Simulation summary

Co3Al3Si [R-3m], neutral Si-on-Co antisite, 28-atom cell, from the pure elements
functional: r2SCAN+rVV10
ΔE$_{f}$: 2.39 eV

W$_{2}$MoN$_{3}$ [No. 1], neutral missing W atom (v$_{W}$) (site 3 of 3), 36-site supercell, all Δμ = 0 relative to the elemental phases
functional: LDA
remark: doubtful: it includes the strain energy of another functional's geometry
ΔE$_{f}$: -1.02 eV

CrIr$_{2}$ [No. 189], neutral missing Ir atom (v$_{Ir}$) (13-fold site), 27-atom supercell, Cr-rich conditions
functional: r2SCAN
ΔE$_{f}$: 2.44 eV

Y2Ni4AuAs3 [P-4m2], neutral Y-on-Ni antisite (site 1 of 3), 30-atom cell, from the pure elements
functional: HSE06
remark: doubtful: it includes the strain energy of another functional's geometry
ΔE$_{f}$: 1.00 eV

Ba$_{9}$Ge$_{4}$O [No. 12], neutral missing Ba atom (v$_{Ba}$) (14-fold site), 28-site supercell, all Δμ = 0 relative to the elemental phases
functional: PBEsol
remark: doubtful: it relaxed to a cell whose proportions differ from the given one's by over 8%
ΔE$_{f}$: 2.17 eV

Zr2TiAu [P4/mmm], neutral Ti vacancy, 32-atom cell, from the pure elements
functional: SG4
remark: doubtful: it includes the strain energy of another functional's geometry
ΔE$_{f}$: 2.76 eV

Fe$_{6}$CoPtNi$_{4}$ [No. 8], neutral missing Fe atom (v$_{Fe}$) (site 3 of 6), 36-site supercell, all Δμ = 0 relative to the elemental phases
functional: PBEsol
ΔE$_{f}$: 2.03 eV

Ti$_{4}$WAl$_{2}$C$_{3}$ [No. 160], neutral missing Ti atom (v$_{Ti}$) (site 4 of 4), 40-site supercell, all Δμ = 0 relative to the elemental phases
functional: r2SCAN
ΔE$_{f}$: 5.41 eV